Simulation summary

alpha-AlF3 (space group R-3c), interstitial Ni, with the pure elements as reservoirs by r2SCAN with HSE06 band edges (remark: a lower state may be missing; not checked against measurements) -> formation energy (EF = Eg/2) 3.06 eV, stable charge state q at midgap EF 1 e
ordered Hf0.5Zr0.5O2 (space group P21), substitutional arsenic on the hafnium site (As_Hf), an ordered alloy, with the pure elements as reservoirs by rev-vdW-DF2 with HSE06 band edges (remark: not checked against measurements) -> formation energy (EF = Eg/2) 7.61 eV, stable charge state q at midgap EF -1 e
3R-MoS2 (space group R3m), interstitial C, with the pure elements as reservoirs by rev-vdW-DF2 with HSE06 band edges (remark: a lower state may be missing; not checked against measurements) -> formation energy (EF = Eg/2) 3.75 eV, stable charge state q at midgap EF 0.00 e
β-Si3N4 (space group P63/m), substitutional palladium on the silicon site (Pd_Si), with the pure elements as reservoirs by r2SCAN with HSE06 band edges (remark: not checked against measurements) -> formation energy (EF = Eg/2) 7.91 eV, stable charge state q at midgap EF -1 e
anatase TiO2 (space group I41/amd), substitutional platinum on the titanium site (Pt_Ti), with the pure elements as reservoirs by r2SCAN with HSE06 band edges (remark: not checked against measurements) -> formation energy (EF = Eg/2) 9.25 eV, stable charge state q at midgap EF 0.00 e
tetragonal PbTiO3 (space group P4mm), Si on O's site, on the 1b site with 1 Ti neighbours at a mean 1.76 Å, with the pure elements as reservoirs by r2SCAN with HSE06 band edges (remark: an unsure finite-size correction; not checked against measurements) -> formation energy (EF = Eg/2) 2.62 eV, stable charge state q at midgap EF 6 e
monoclinic HfO2, substitutional barium on the hafnium site (Ba_Hf), with the pure elements as reservoirs by HSE06 hybrid DFT (remark: a hybrid suits this metal reservoir poorly; not checked against measurements) -> formation energy (EF = Eg/2) 6.80 eV, stable charge state q at midgap EF -2 e, formation energy at the VBM for charge state 0 9.77 eV, formation energy at the VBM for charge state -1 10.99 eV, formation energy at the VBM for charge state -2 12.49 eV
wurtzite AlN (space group P63mc), Ni on Al's site, with the pure elements as reservoirs by rev-vdW-DF2 with HSE06 band edges (remark: not checked against measurements) -> formation energy (EF = Eg/2) 5.28 eV, stable charge state q at midgap EF 0.00 e
2H-MoSe2, substitutional boron on the selenium site (B_Se), with the pure elements as reservoirs by r2SCAN+rVV10 with HSE06 band edges (remark: not checked against measurements) -> formation energy (EF = Eg/2) 3.12 eV, stable charge state q at midgap EF -1 e
rock salt MgO, substitutional scandium on the magnesium site (Sc_Mg), with the pure elements as reservoirs by rev-vdW-DF2 with HSE06 band edges (remark: not checked against measurements) -> formation energy (EF = Eg/2) -1.55 eV, stable charge state q at midgap EF 1 e
ZrO2 (space group P42/nmc), C on O's site, with the pure elements as reservoirs by HSE06 hybrid DFT (remark: an unsure finite-size correction; not checked against measurements) -> formation energy (EF = Eg/2) 4.42 eV, stable charge state q at midgap EF 6 e, formation energy at the VBM for charge state +6 -12.79 eV
cubic Sc2O3, substitutional arsenic on the oxygen site (As_O), with the pure elements as reservoirs by r2SCAN with HSE06 band edges (remark: not checked against measurements) -> formation energy (EF = Eg/2) 8.27 eV, stable charge state q at midgap EF 1 e
rutile MgF2 (space group P42/mnm), Sb on Mg's site, with the pure elements as reservoirs by HSE06 hybrid DFT (remark: not checked against measurements) -> formation energy (EF = Eg/2) 6.46 eV, stable charge state q at midgap EF 1 e, formation energy at the VBM for charge state +3 -2.48 eV, formation energy at the VBM for charge state +2 -0.39 eV, formation energy at the VBM for charge state +1 1.73 eV, formation energy at the VBM for charge state 0 8.47 eV
B-Ta2O5 (space group C2/c), interstitial Ag, with the pure elements as reservoirs by HSE06 hybrid DFT (remark: a lower state may be missing; not checked against measurements) -> formation energy (EF = Eg/2) 1.64 eV, stable charge state q at midgap EF 1 e, formation energy at the VBM for charge state +4 -3.62 eV, formation energy at the VBM for charge state +3 -2.99 eV, formation energy at the VBM for charge state +2 -1.99 eV, formation energy at the VBM for charge state +1 -0.74 eV
2H-WSe2 (space group P63/mmc), Br on Se's site, with the pure elements as reservoirs by HSE06 hybrid DFT (remark: not checked against measurements) -> formation energy (EF = Eg/2) 1.54 eV, stable charge state q at midgap EF 1 e, formation energy at the VBM for charge state +1 0.78 eV
Al7BN8 (space group Cm), substitutional yttrium on the aluminum site (Y_Al), an ordered alloy, on the 4b site with 4 N neighbours at a mean 1.90 Å, in the growth that favours it most, with chemical potentials relative to the elements of -1.6 eV for Y and -0.94 eV for Al by r2SCAN with HSE06 band edges (remark: the host itself is unstable; the chemical potentials are unsure; not converged with the cell's size; not checked against measurements) -> formation energy (EF = Eg/2) 2.11 eV
2H-WS2, substitutional yttrium on the tungsten site (Y_W), with the pure elements as reservoirs by rev-vdW-DF2 with HSE06 band edges (remark: not checked against measurements) -> formation energy (EF = Eg/2) 0.02 eV, stable charge state q at midgap EF -1 e
Y3Al5O12 garnet, substitutional molybdenum on the yttrium site (Mo_Y), with the pure elements as reservoirs by HSE06 hybrid DFT (remark: a hybrid suits this metal reservoir poorly; not checked against measurements) -> formation energy (EF = Eg/2) 6.43 eV, stable charge state q at midgap EF 1 e, formation energy at the VBM for charge state +3 0.69 eV, formation energy at the VBM for charge state +2 1.27 eV, formation energy at the VBM for charge state +1 3.28 eV, formation energy at the VBM for charge state 0 7.10 eV
ordered Ga0.125Al0.875N (space group Cm), substitutional chromium on the aluminum site (Cr_Al), an ordered alloy, on the 4b site with 4 N neighbours at a mean 1.89 Å, with the pure elements as reservoirs by HSE06 hybrid DFT (remark: a hybrid suits this metal reservoir poorly; not checked against measurements) -> formation energy (EF = Eg/2) 3.06 eV, stable charge state q at midgap EF 0.00 e, formation energy at the VBM for charge state +2 0.56 eV, formation energy at the VBM for charge state +1 0.66 eV, formation energy at the VBM for charge state 0 3.06 eV, formation energy at the VBM for charge state -1 6.69 eV
alpha-Ga2O3 (space group R-3c), B on O's site, with the pure elements as reservoirs by rev-vdW-DF2 with HSE06 band edges (remark: not checked against measurements) -> formation energy (EF = Eg/2) 1.89 eV, stable charge state q at midgap EF 3 e
ZnInGaO4 (space group R3m), substitutional barium on the zinc site (Ba_Zn), with the pure elements as reservoirs by r2SCAN with HSE06 band edges (remark: not checked against measurements) -> formation energy (EF = Eg/2) -0.52 eV, stable charge state q at midgap EF 0.00 e
tetragonal perovskite BaTiO3, silicon interstitial defect (Si_i), with the pure elements as reservoirs by rev-vdW-DF2 with HSE06 band edges (remark: the perfect host is probably unstable at 0 K; a lower state may be missing; not checked against measurements) -> formation energy (EF = Eg/2) -1.07 eV, stable charge state q at midgap EF 4 e
rutile SnO2 (space group P42/mnm), substitutional phosphorus on the tin site (P_Sn), with the pure elements as reservoirs by HSE06 hybrid DFT (remark: not checked against measurements) -> formation energy (EF = Eg/2) 0.12 eV, stable charge state q at midgap EF 1 e, formation energy at the VBM for charge state +1 -1.31 eV
zinc-blende InSb (space group F-43m), B on In's site, with the pure elements as reservoirs by r2SCAN+rVV10 with HSE06 band edges (remark: an unsure finite-size correction; not checked against measurements) -> formation energy (EF = Eg/2) 2.31 eV, stable charge state q at midgap EF 0.00 e
4H-SiC (space group P63mc), substitutional niobium on the carbon site (Nb_C), on the 2a site with 4 Si neighbours at a mean 1.89 Å, with the pure elements as reservoirs by rev-vdW-DF2 with HSE06 band edges (remark: not converged with the cell's size; not checked against measurements) -> formation energy (EF = Eg/2) 7.97 eV, stable charge state q at midgap EF 1 e
ordered In0.125Al0.875N (space group Cm), substitutional gold on the aluminum site (Au_Al), an ordered alloy, on the 4b site with 4 N neighbours at a mean 1.90 Å, with the pure elements as reservoirs by r2SCAN with HSE06 band edges (remark: not checked against measurements) -> formation energy (EF = Eg/2) 7.80 eV, stable charge state q at midgap EF -1 e
GeAsSe (space group Pnna), B on Se's site, with the pure elements as reservoirs by rev-vdW-DF2 with HSE06 band edges (remark: not checked against measurements) -> formation energy (EF = Eg/2) 3.01 eV, stable charge state q at midgap EF 0.00 e
Si2ON2 (space group Cmc21), interstitial W, with the pure elements as reservoirs by rev-vdW-DF2 with HSE06 band edges (remark: a lower state may be missing; not checked against measurements) -> formation energy (EF = Eg/2) 7.35 eV, stable charge state q at midgap EF 0.00 e
cubic GaAs, substitutional aluminum on the gallium site (Al_Ga), with the pure elements as reservoirs by r2SCAN with HSE06 band edges (remark: not checked against measurements) -> formation energy (EF = Eg/2) -0.32 eV, stable charge state q at midgap EF 0.00 e
cuprite Cu2O, titanium interstitial defect (Ti_i), with the pure elements as reservoirs by rev-vdW-DF2 with HSE06 band edges (remark: a lower state may be missing; not checked against measurements) -> formation energy (EF = Eg/2) 0.43 eV, stable charge state q at midgap EF 2 e
rhombohedral YOF, substitutional zinc on the yttrium site (Zn_Y), with the pure elements as reservoirs by r2SCAN with HSE06 band edges (remark: not checked against measurements) -> formation energy (EF = Eg/2) 6.78 eV, stable charge state q at midgap EF -1 e
CuAu-I Ga0.5Al0.5As, substitutional tin on the gallium site (Sn_Ga), an ordered alloy, with the pure elements as reservoirs by HSE06 hybrid DFT (remark: not checked against measurements) -> formation energy (EF = Eg/2) 1.03 eV, stable charge state q at midgap EF 1 e, formation energy at the VBM for charge state +1 0.11 eV